Computed values

Compound, Case, Method, Remark, net Bader charge of the ruthenium atom in the ground state [e], "Bader charge on Ru in the core-hole state, including the charge of the hole [e]"
"Ru(0001)-p(2×2)-O (θ = 1/4, hcp sites)", "surface Ru atom (bonded to 9 Ru, and to C of the adsorbate; 1.2 Å below the adsorbate-free surface's top heavy atom) beside intact adsorbed Pt(MeCp)Me3, areal coverage of 0.99 per square nanometer", r²SCAN on r²SCAN+rVV10 geometries, "partly dissociated, with a bond stretched by over 18%", 0.11, -0.21